DFT results

r2SCAN on r2SCAN+rVV10 geometries gives a freestanding (011)-oriented HfO<sub>2</sub> thin film 4 cation layers thick, cut from the ferroelectric orthorhombic Pca2_1 phase (c-axis polarization, per 37 Å² cell: 1 extra OH⁻ on the positive side, 1 extra H⁺ on the negative side) (remark: not checked against measurements; sensitive to the arrangement of H) an electron potential energy in vacuum outside the positive polar surface minus that outside the negative one of 1.18 eV.
LDA on r2SCAN+rVV10 geometries gives a free-standing (001) film of 6 cation layers cut from polar orthorhombic (Pca21) Hf0.5Zr0.5O2 (polar axis c, Hf and Zr in alternate planes, with 2 NH3 taken up on each face per 26 Å² cell, faces named by its polarization as cut) (remark: not checked against measurements; the film left that phase as it relaxed, and what it became depends on the search; sensitive to the arrangement of H) an electron potential energy in vacuum outside the positive polar surface minus that outside the negative one of -1.06 eV.